Simulation summary

With DFT-r2SCAN, we obtain for YSbSe (space group P4/nmm) a bulk modulus of 74 GPa. Calculations on Ba₃SrMg₂Ir₂O₁₂ (space group Pn3̄m, cubic) with DFT-r2SCAN yield a bulk modulus of 136 GPa. Calculations on ZnGa₂O₂ (space group P2₁/m, monoclinic) with r2SCAN+rVV10 yield a net magnetic moment of 0.00 μB/atom. With DFT-r2SCAN, we obtain for MgGa₂GeO₆ (space group P2/c, monoclinic) a density of 5.16 g/cm³ and a cohesive energy of 4.99 eV/atom. With DFT-r2SCAN, we obtain for CaMn₂Co₅ (space group R3̄m, rhombohedral) a net magnetic moment of 0.00 μB/atom. With r2SCAN+U, we obtain for Ca4NiO5 (space group C2/m) (remark: the magnetic order is undecided) a net magnetic moment of 0.20 μB/atom. With DFT-HSE06, we obtain for thiospinel CoRh2S4 (space group Fd-3m) a calculated band gap of 1.44 eV. Calculations on Cs₇(CN)I₆ (space group R3, rhombohedral) with diffusion Monte Carlo on cohesion (with LDA's fixed nodes) yield a cohesive energy by diffusion Monte Carlo of 3.27 eV per atom. With r2SCAN+U, we obtain for Mn₂O(PO₄) (space group C2/c, monoclinic) a formation energy of -2.30 eV/atom. Calculations on Cr₂InAs₃ (space group P3m1, trigonal) with r2SCAN+rVV10 yield a net magnetic moment of 0.01 μB/atom. Calculations on zinc silicon phosphide (ZnSiP₂) (space group P4̄m2, tetragonal) (nonmagnetic calculation) with r2SCAN+rVV10 yield a density of 3.45 g/cm³ and a cohesive energy of 3.75 eV/atom. Measurements on ZnSiP2 (chalcopyrite, I-42d) find a density of 3.391 g/cm³ (X-ray). With DFT-r2SCAN, we obtain for Ti₅W₃In₂ (space group Pmmm, orthorhombic) a net magnetic moment of 0.00 μB/atom.